Simulation summary

ilmenite nickel titanium oxide, substitutional Pd impurity at the Ni site (Pd_Ni), 1 in 8 | hybrid DFT (HSE06) (remark: not the ground state) | largest spin moment on one atom 1.717 μB
(100)-oriented perovskite InCrO3 surface, 5.4 Å film | hybrid DFT (HSE06) (remark: not the ground state) | largest spin moment on one atom 2.508 μB
rhombohedral magnesium iridium indium oxide Mg2IrInO6 (space group R3) | DFT-LDA (remark: not the ground state; doubtful: the moment doesn't fit the electron count, so bands are partly filled on this k-mesh) | largest spin moment on one atom 0.090 μB
orthorhombic rubidium copper vanadium sulfide RbCu2VS4 (space group Ama2), substitutional P impurity at the S site (P_S) (next to 2 Cu and 1 V), 1 in 16 | DFT (PBEsol) (remark: doubtful: the result may have an error that comes from the set-up or the analysis) | largest spin moment on one atom 0.175 μB
monoclinic aluminum vanadium niobium oxide AlVNb2O8 (space group Cm) | mBJ | largest spin moment on one atom 1.746 μB
orthorhombic silver cobalt nickel fluoride AgCo2NiF8 (space group Cmmm) | LDA+U (remark: not the ground state) | largest spin moment on one atom 2.900 μB
ilmenite-type ZnTiO3 (space group R-3), Re substituting for Zn, 1 in 8 | DFT (r2SCAN) (remark: doubtful) | largest spin moment on one atom 1.062 μB
(100)-oriented tetragonal intermetallic MnNi2Zn surface (space group I4/mmm), 5.6 Å film | HSE12s | largest spin moment on one atom 4.382 μB
rhombohedral vanadium indium oxide VIn3O6 (space group R3) | hybrid DFT (HSE06) | largest spin moment on one atom 1.860 μB
(010)-oriented monoclinic NdH2O2Cl surface (space group P2_1/m), 5.7 Å film | DFT (PBEsol) | largest spin moment on one atom 2.924 μB
MnAu3 (space group P63/mmc), (0001) surface, 9.4 Å film | DFT (r2SCAN) (remark: not the ground state) | largest spin moment on one atom 4.531 μB
double perovskite Sr2GdNbO6 | PBEsol+U | largest spin moment on one atom 6.843 μB
orthorhombic calcium magnesium manganese selenide CaMg2MnSe4 (space group Fmmm) | DFT (PBEsol) | largest spin moment on one atom 4.252 μB
cubic manganese hafnium fluoride MnHfF6 (space group Fm-3m) | r²SCAN+rVV10 | largest spin moment on one atom 4.439 μB
monoclinic lithium uranium bromide Li2UBr6 (space group C2/m) | N12 | largest spin moment on one atom 2.133 μB
(11-20)-oriented rhombohedral lithium erbium sulfide LiErS2 surface (space group R-3m), 3.9 Å film | PBEsol+SOC | largest spin moment on one atom 2.603 μB | largest orbital moment on one atom, in size 3.232 μB